bare monoclinic ZrO2(-111), surface Zr atom (bonded to 6 O, and to N of the adsorbate; 1.2 Å below the adsorbate-free surface's top heavy atom) beside reacted trisilylamine (split into SiH3 (on O) and H6NSi2 (on Zr)), coverage 0.75 per nm² / PBEsol ΔSCF on r2SCAN+rVV10 geometries (remark: its lab check passed, but had no case like this; other products may be lower; less sure for a transition metal in a compound) / Zr 3d5/2 CLS relative to the substrate component -0.28 eV